Simulation summary

Br3InSn (Pnma) by hybrid DFT (HSE06) => theoretical energy band gap 2.49 eV
WMoS4, sheet by DFT (PBEsol) => ionization energy 5.83 eV